Crystal  Symmetry  System  Method  Remark  Work function [eV]
SrAu3  #166  (11-20) facet, 4.7 Å slab  GGA-PBEsol  -  4.75
ScNbPt2Sn2  #31  (100) facet, 6.6 Å slab  GGA-PBEsol  -  4.26
AuIn8Bi2  -  (100)-oriented slab, thickness ≈ 8 Å, indices referred to the ordered cell, Ag substituted for the outermost In  LDA  -  4.34
NiBiSe  #198  (001) facet, 9.2 Å slab  r2SCAN+rVV10  -  4.39
CaNiGa4  Pmma  (001) surface, 13.6 Å film  r²SCAN  -  3.23
SrRhNiSb2  #129  (100) facet, 6.7 Å slab  HLE17  -  4.41
YFePdSi2  #119  (100) facet, 5.9 Å slab  HSE  doubtful  4.05
Ca4PtAu  -  (101)-oriented slab, parent-cubic {111} orientation, thickness of about 12 Å, with replacement of the outermost calcium by yttrium  r²SCAN  -  2.76
CsCl-type YbIr  -  (110) facet, 11.6 Å slab  GGA-PBEsol  -  3.68
WMoPt4  #123  (110) facet, 7.8 Å slab  GGA-PBEsol  -  5.10
LiZrPtGa  F-43m  (110) surface, 6.7 Å film  HSE12  -  3.44
Hf2NiCu3Ga2  #156  (11-20) facet, 10.3 Å slab  GGA-PBEsol  -  4.65
Ca2CuO2Cl2  I4/mmm  (100) surface, 7.6 Å film  GGA-PBEsol  -  5.11
NbNi8  -  (100)-oriented slab, parent-cubic {110} orientation, thickness of about 11 Å, with replacement of the outermost nickel by copper  GGA-PBEsol  -  4.83
LaNi2Zn5  -  (010)-oriented slab, thickness ≈ 7 Å, indices referred to the ordered cell, Hg substituted for the outermost Zn  HSE  -  3.83
Ca3Al2Ge4  C2/m  (110) surface, 11.5 Å film  BLYP  -  2.76
Ta2BSe2  -  substitutional Te impurity at the Se site (TeSe) in a sheet, 1 in every 14 substituted  GGA-PBEsol  doubtful  5.15
PdNiGe  #189  (10-10) facet, 16.1 Å slab  r2SCAN+rVV10  -  4.72
FeGe2  -  (100)-oriented slab, roughly 9 Å in thickness, outermost Ge sites occupied by Sn  HSE  doubtful  4.33
Sc2PdSi2  #127  (100) facet, 12.6 Å slab  LDA  -  3.84
LaCoAs2  #129  (100) facet, 11.7 Å slab  r²SCAN  doubtful  3.60
PtAg2  P-3m1  (10-11) surface, 11.4 Å film  r2SCAN+SOC  -  4.54
V2MoAu  P4/nmm  (100) surface, 9.2 Å film  GGA-PBEsol  -  4.12
Hf2Co3Ge  -  (10-10)-oriented slab, thickness ≈ 9 Å, indices referred to the ordered cell, Cu substituted for the outermost Co  r²SCAN  -  4.19